Computed values

Nb₅CrC₃N₃ in P3m1, No. 156 was studied in PET-OMat-S (machine-learned potential), where its softest optical mode frequency at q = 0 (negative if unstable) equals 77.69 cm^-1.